Simulation summary

| Crystal | Space group | System | Method | Result | experiment |
|---|---|---|---|---|---|
| iron dichloride | #166 | +1.5% biaxial strain in the (0001) plane, other dimensions held | rev-vdW-DF2 | average DOS within approximately ±0.2 eV of the Fermi level 0.874 states/eV per atom; mean Fermi speed 1.380 10⁵ m/s; spin polarization near the Fermi level -100 %; largest local magnetic moment (spin contribution) 3.506 Bohr magnetons; elastic strain energy 2.106 meV atom⁻¹; mean in-plane stress σ$_∥$ (positive = tensile) 1.348 GPa | unstrained FeCl2 (hexagonal, R-3m): ordered moment = 4.4 μB (for Fe, neutron diffraction) |
| L12 Ni$_3$Pt | #221 | - | LAK | average DOS within approximately ±0.2 eV of the Fermi level 1.153 states/eV per atom; spin polarization near the Fermi level -75.83 %; largest local magnetic moment (spin contribution) 0.992 Bohr magnetons | - |
| HfMoS5 | I4mm | on the lattice of VMoS5 | PBEsol | average DOS within approximately ±0.2 eV of the Fermi level 0.492 states/eV per atom | - |
| Ru2Ir | C2/c | - | optB88-vdW | average DOS within approximately ±0.2 eV of the Fermi level 0.853 states/eV per atom | - |